Computed values

Q: What does AMSET without the carriers' screening of phonons (r2SCAN's bands fitted to HSE06's, with spin-orbit coupling) give for KNaAl<sub>2</sub>Sb<sub>8</sub> in Pm, no. 6?
A: The AMSET-predicted Seebeck coefficient α at 600 K for 10¹⁹ cm⁻³ electron doping is -204 μV K⁻¹, the polar optical phonon scattering rate of electrons in the pure crystal at 600 K is 53.9 per ps, the polar optical phonon (POP) fraction of intrinsic electron scattering at 600 K is 91 % and the electrical conductivity at an electron concentration of 10¹⁹ cm⁻³ and 600 K (AMSET) is 301 S/cm.